Calculated properties

| formula | symmetry | case | functional | remark | E_f [eV per atom] |
|---|---|---|---|---|---|
| iron titanium silicide (Fe₄TiSi₃) | P4/mmm | - | DFT (LDA) | doubtful: it includes the strain energy of another functional's geometry | -0.79 |
| titanium niobium nitride (Ti₄NbN₅) | I4/mmm | - | DFT-r2SCAN | - | -1.81 |
| SrAl2SnO6 | P4/mmm | - | DFT-PBEsol | - | -2.40 |
| hafnium tin vanadium sulfide (HfSnVS₆) | P312 | - | r2SCAN+D3(BJ) | - | -1.09 |
| cesium scandium sulfide (CsSc₅S₈) | C2/m | - | DFT-HSE06 | doubtful: it includes the strain energy of another functional's geometry | -2.11 |
| magnesium cadmium sulfide (MgCdS₂) | P3m1 | - | rSCAN | - | -1.24 |
| cobalt platinum silicide (CoPtSi) | P6₃/mmc | - | MACE-MPA-0 (machine-learned potential) | - | -0.42 |
| intermetallic CoPt₂ | I4₁/amd | ferromagnetic | optPBE-vdW | doubtful: it includes the strain energy of another functional's geometry | -0.07 |
| strontium iridium platinum oxide (Sr₂IrPtO₆) | P3̄m1 | - | DFT (LDA) | doubtful: it includes the strain energy of another functional's geometry | -1.87 |
| HfZr₃Sb₂P₂ | P3m1 | - | DFT-HSE06 | - | -1.27 |
| intermetallic AgPt₇ | R3̄m | - | DFT-PBEsol | - | 0.00 |
| tantalum cobalt silicide (TaCo₃Si₅) | I4̄m2 | - | r2SCAN+rVV10 | - | -0.41 |
| Ba2PdNiSb2 | P-6m2 | - | rev-vdW-DF2 | doubtful: it includes the strain energy of another functional's geometry | -0.77 |
| C₁₂H₁₂Cl₁₂ | P1̄ | - | rVV10 | - | -0.24 |
| intermetallic Hf₄MoGa | P4/mcc | - | DFT-PBEsol | - | -0.17 |
| Sc2PtAl4Sn2 | I4/mmm | - | TPSS | doubtful: it includes the strain energy of another functional's geometry | -0.59 |